DFT results

## Zr4Ti2Ni9 (Cm)
r²SCAN results
DOS near EF (about ±0.4 eV): 0.761 states/eV per atom

## FeSn2 (I4/mcm), Nb substituting for Fe, 25% Nb
r2SCAN+rVV10 results
remark: not the ground state
DOS near EF (about ±0.4 eV): 0.540 states/eV per atom
DOS spin polarization near EF: -4.73 %
total magnetic moment per cell: 5.881 Bohr magnetons
maximum atom-resolved spin moment: 2.565 Bohr magnetons

## orthorhombic Sr₂Pt₃AuGa₄ (#21), point defect Al_Ga (site 1 of 3), substitution level 1/12
r²SCAN results
DOS near EF (about ±0.4 eV): 0.456 states/eV per atom

## monoclinic Ta₄CN (#12), point defect Hᵢ⁰, 36-atom supercell
HSE results
DOS near EF (about ±0.4 eV): 0.316 states/eV per atom

## L12 Pt3Sn (Pm-3m)
GGA-PBEsol results
DOS near EF (about ±0.4 eV): 0.335 states/eV per atom

## orthorhombic La₂Au₃Ag (#69)
GGA-PBEsol results
DOS near EF (about ±0.4 eV): 0.737 states/eV per atom

## YAl (Pm-3m), Sr substituting for Y, 1 in 16
SCAN results
remark: doubtful
DOS near EF (about ±0.4 eV): 0.386 states/eV per atom

## hexagonal Hf₃Zr₇Ga₃Sb₃ (#189), point defect Zr_Hf⁰, 32-atom supercell
r2SCAN+D3(BJ)-ATM results
DOS near EF (about ±0.4 eV): 0.544 states/eV per atom